Calculations on Mo(CH2CHCH2)Cp adsorbed on Mo(111) with rev-vdW-DF2 yield a d_min(Mo_ads-Mo_surf) of 2.48 Å, a closest C(ads)–Mo(surf) contact of 2.31 Å, a closest H(ads)–Mo(surf) contact of 2.16 Å, a length of the longest Mo-C bond within the adsorbed species of 2.55 Å, a length of the longest C-C bond within the adsorbed species of 1.45 Å and a C–H bond length in the adsorbate of 1.14 Å. Calculations on MoCpN adsorbed on Mo/N-terminated β-Mo2N(001) with rev-vdW-DF2 yield a d_min(Mo_ads-Mo_surf) of 2.75 Å, a closest C(ads)–Mo(surf) contact of 2.47 Å, a closest N(ads)–Mo(surf) contact of 1.95 Å, a length of the longest Mo-C bond within the adsorbed species of 2.42 Å, a length of the longest C-C bond within the adsorbed species of 1.45 Å and a Mo–N bond length in the adsorbate of 1.80 Å.